DFT results

## Sc5MgAl4 in #123
r2SCAN results
EFG tensor eigenvalue Vzz for Mg: 0.88 ×10²¹ V/m²
ηQ(Mg): 0.00
magnitude of CQ(Mg): 4.22 MHz
highest zero-field quadrupole resonance frequency of the Mg nuclei: 1.27 MHz